Calculated properties

Calculations on the (001) Cs2PdH2 surface (Pnnm, orthorhombic) (thickness t = 10.8 Å) with optB88-vdW yield an E_vac − E_VBM of 3.03 eV.
With r²SCAN, we obtain for a neutral C-on-N antisite in CoCN2 (P63/mmc) (32-atom cell) a DOS within ~0.4 eV of E_F of 0.322 states/eV per atom.